Computed values

crystal; space group; theory; result
intermetallic LaYRu₂Ga₂; P-3m1; DFT-r2SCAN; ρλ product along the least favorable axis 22.6 ×10⁻¹⁶ Ω m²
intermetallic SrMgPdZn₂; Imm2; DFT-r2SCAN; ρλ product along the least favorable axis 17.7 ×10⁻¹⁶ Ω m²
BaSn4Bi; Immm; DFT-r2SCAN; ρλ product along the least favorable axis 30.5 ×10⁻¹⁶ Ω m²
intermetallic Ca₃Rh₂Cu; P4/mmm; DFT-r2SCAN; ρλ product along the least favorable axis 22.2 ×10⁻¹⁶ Ω m²
Hf2ZrIr; P4/mmm; DFT-r2SCAN; ρλ product along the least favorable axis 12.7 ×10⁻¹⁶ Ω m²
intermetallic Pd₅Cu₂Ag₂; P-1; DFT-r2SCAN; ρλ product along the least favorable axis 16.6 ×10⁻¹⁶ Ω m²
intermetallic BaSr₃Ir; Pmn2₁; r²SCAN+rVV10; ρλ product along the least favorable axis 48.0 ×10⁻¹⁶ Ω m²
LaYAg3; Cmcm; DFT-r2SCAN; ρλ product along the least favorable axis 21.2 ×10⁻¹⁶ Ω m²
intermetallic Y₂Cu₃AgGa₄; P-4m2; DFT-r2SCAN; ρλ product along the least favorable axis 12.8 ×10⁻¹⁶ Ω m²
intermetallic BaAu₂Ga₃; P6/mmm; DFT-r2SCAN; ρλ product along the least favorable axis 13.0 ×10⁻¹⁶ Ω m²
K4Au8Ga; C2/m; DFT-r2SCAN; ρλ product along the least favorable axis 74.7 ×10⁻¹⁶ Ω m²
MgRh4Sn3; I4/mmm; DFT-r2SCAN; ρλ product along the least favorable axis 16.1 ×10⁻¹⁶ Ω m²
ZrCuZn2; Cmcm; DFT-r2SCAN; ρλ product along the least favorable axis 17.7 ×10⁻¹⁶ Ω m²
intermetallic BaAg₅Sn₂; Immm; DFT-r2SCAN; ρλ product along the least favorable axis 21.9 ×10⁻¹⁶ Ω m²
intermetallic WFe₃Al₂; P4/mmm; DFT-r2SCAN; ρλ product along the least favorable axis 35.7 ×10⁻¹⁶ Ω m²
Ba2RhAu3Sn4; P-4m2; DFT-r2SCAN; ρλ product along the least favorable axis 47.6 ×10⁻¹⁶ Ω m²
intermetallic TiPt₄In; Cmcm; DFT-r2SCAN; ρλ product along the least favorable axis 27.0 ×10⁻¹⁶ Ω m²
intermetallic Pd₃Cu₂Sn; Cmmm; DFT-r2SCAN; ρλ product along the least favorable axis 17.2 ×10⁻¹⁶ Ω m²
lanthanum zirconium tantalum nitride La₃Zr₂TaN₆; C2/m; DFT-r2SCAN; ρλ product along the least favorable axis 15.9 ×10⁻¹⁶ Ω m²
intermetallic La₅In₄; C2/m; DFT-r2SCAN; "ρλ product along the least favorable axis 53.0 ×10⁻¹⁶ Ω m²; spin polarisation of the current 40 %"
intermetallic FeNi₉Sn₂; P4/mmm; DFT-r2SCAN; "ρλ product along the least favorable axis 32.4 ×10⁻¹⁶ Ω m²; spin polarisation of the current 66 %"
Sc5SeS5; C2/m; DFT-r2SCAN; ρλ product along the least favorable axis 27.2 ×10⁻¹⁶ Ω m²
intermetallic ScVRu₂; P4/mmm; DFT-r2SCAN; ρλ product along the least favorable axis 14.4 ×10⁻¹⁶ Ω m²
La₄CNCl₂; P2/m; DFT-r2SCAN; ρλ product along the least favorable axis 197 ×10⁻¹⁶ Ω m²